Computed values

| crystal | space group | functional | Debye temperature (elastic) [K] |
|---|---|---|---|
| Mg2MnWO6 | P21/c, No. 14 | PET-OMat-S (machine-learned potential) | 488.7 |